Computed values

thermal atomic layer deposition of NiSi on the mixed Ni/Si-terminated (010) surface of NiSi, indexed with b < a < c, using alternating NiCl2(tmeda) and Si2H6 pulses, NiCl2(tmeda) first, doses: 10 Pa for 2 s then 100 Pa for 10 s, with 5 s purges, tmeda: tetramethylethylenediamine
functional: a mean-field microkinetic model on rev-vdW-DF2 (worse than guessing on published processes)
remark: this model missed its lab check; growth from the precursor alone may be false; the model has no sink for the precursor's carbon, so any that stays limits growth; some by-products' volatility is assumed; saturation is unsure, as dense layers rebuild the surface; self-limited growth, off the film's composition; the amount may depend on the film's assumed reach
net Ni GPC at 100 °C: 17 atoms/nm²
net Si GPC at 100 °C: 33 atoms/nm²
net Ni GPC at 200 °C: 13 atoms/nm²
net Si GPC at 200 °C: 27 atoms/nm²
net Ni GPC at 400 °C: 26 atoms/nm²
net Si GPC at 400 °C: 52 atoms/nm²